Computed values

## Cu7Au in P-6m2
BEEF-vdW results
remark: doubtful: it includes the strain energy of another functional's geometry
energy of mixing from Cu and Au in the P63/mmc structure: 0.888 meV/atom